Simulation summary

formula, space group, system, method, remark, result
trigonal Si3Ge2Sn, P3m1, "(11-20) surface, 8.1 Å layer with hydrogen surface passivation", PBE, -, ionization potential 4.60 eV
tetragonal Sc2AsPO8, I-4m2, -, optB88-vdW, -, direction-averaged hole mass m_h (harmonic mean) 2.774 m_e; shear modulus (VRH average) 72.52 GPa; aggregate Young's modulus Y (VRH) 188.6 GPa; highest Γ-point phonon frequency of the simulation cell 998.5 1/cm; mixing enthalpy with respect to I41/amd ScPO4 and I41/amd ScAsO4 8.356 meV atom⁻¹; polycrystalline Poisson's ratio ν (Hill average) 0.300
Al2CO, P-6m2, -, PBE0, -, calculated largest energy gap near the Fermi level 3.776 eV; calculated occupied-unoccupied gap 3.776 eV
trigonal ZnCdSSe, P3m1, "(11-20) surface, t_film = 4.0 Å", PBEsol, -, E_surf 0.33 J m⁻²
trigonal OsTiP, P31m, -, SCAN, -, electronic DOS in a window of about ±0.4 eV centered on the Fermi energy 0.548 states/eV per atom
rhombohedral In4AuCo, R-3m, "(11-20) surface, t_film = 9.1 Å", PBE, -, mean nearest-neighbour distance 2.654 Å; distance between the top and bottom atomic planes of the slab 7.110 Å; min. internuclear distance 2.599 Å
monoclinic NbCoO4, C2/m, "(100) surface, t_film = 5.8 Å", PBEsol, -, mean nearest-neighbour distance 1.893 Å; distance between the top and bottom atomic planes of the slab 4.224 Å; min. internuclear distance 1.822 Å
orthorhombic Cu2SrO3, Cmmm, "(100) surface, t_film = 9.8 Å", LDA, -, workfunction 4.60 eV
WMoSe4, P-6m2, "neutral Mo-on-Se antisite (next to 3 W), 24-atom cell", rVV10, -, total magnetization of the cell 2 Bohr magnetons; largest single-site spin moment (m_max) 1.333 Bohr magnetons
In2GaAs3, Imm2, "(100) surface, 8.4 Å film", HSEsol, -, ionization potential 5.36 eV
CsCl-type SiCo, Pm-3m, "(110) surface, t_film = 17.7 Å", r²SCAN, -, magnetic moment 0.41 μB/atom
rhombohedral KRbH2, R-3m, "(11-20) surface, t_film = 8.3 Å", PBE, -, distance between the top and bottom atomic planes of the slab 6.314 Å; min. internuclear distance 2.678 Å
hexagonal Re2C, P63/mmc, -, PBE, -, electronic DOS in a window of about ±0.2 eV centered on the Fermi energy 0.237 states/eV per atom
GaAlNP, Cm, "(010) surface, 3.5 Å film", PBEsol, -, mean nearest-neighbour distance 1.933 Å; distance between the top and bottom atomic planes of the slab 3.436 Å; min. internuclear distance 1.795 Å
triclinic SnGe4CSi14, P1, -, r²SCAN, -, mass density 3.393 g/cm³; mean nearest-neighbour distance 2.256 Å; cell parameter a 6.622 Å; lattice parameter b 6.627 Å; lattice constant c 10.16 Å; average distance from C to its 4 nearest neighbors 1.994 Å
cubic Se3S, Im-3m, -, r2SCAN+D4, -, electronic DOS in a window of about ±0.4 eV centered on the Fermi energy 0.477 states/eV per atom; shear modulus (VRH average) 11.39 GPa; aggregate Young's modulus Y (VRH) 32.69 GPa; polycrystalline Poisson's ratio ν (Hill average) 0.435
half-Heusler ZrNiSn, F-43m, "(110) surface, 4.3 Å film", LDA, -, ionization potential 4.39 eV
monoclinic CoIrSi2, P21, -, PBEsol, doubtful, shear modulus (VRH average) 94.03 GPa; aggregate Young's modulus Y (VRH) 251.7 GPa; polycrystalline Poisson's ratio ν (Hill average) 0.338; longitudinal acoustic velocity (polycrystalline average) 6.017 km/s; transverse sound velocity v_t of the polycrystalline aggregate 2.974 km/s; Debye temperature from elastic constants 434.1 K
orthorhombic HfSnO4, Cmmm, -, LAK, -, calculated energy band gap 3.32 eV
Hf2TiSe6, C2/m, "sheet, 2 layers", r2SCAN+D3(BJ), -, cleavage energy 0.37 J m⁻²
β-MgAgSb, -, "silicon substitutional on antimony (Si_Sb), 1/8 substitution", PBE, -, "cell parameter a 4.432 Å; lattice constant c 6.825 Å; ⟨d_NN⟩ (dopant site, 9-fold coordination) 2.869 Å; relative change in mean atomic volume -2.030 %"
rhombohedral AlGaO3, R3c, "(11-20) surface, t_film = 7.3 Å", PBE, -, ionization potential 7.14 eV
Mg5HgSTe2Se3, Cm, -, MACE-MPA-0 (machine-learned potential), -, atomic volume 29.4 Å³ per atom
rhombohedral chromium(III) fluoride (CrF3), R-3c, "(10-10) surface, t_film = 7.1 Å", PBEsol, -, E_surf 1.16 J m⁻²